First-principles data

crystal & symmetry & functional & electron density of states mass [m_e] & effective density of conduction states at 300 K [per cm³] & distance to the next conduction band [eV] & hole mass [m_e] & hole density of states mass [m_e] & effective density of valence states at 300 K [per cm³] \\
\hline
Ba2 O5 Po1 & C2/c, #15 & DFT (r2SCAN) & 0.66 & 1.3e+19 & 1.11 & 4.6 & 8.3 & 6e+20 \\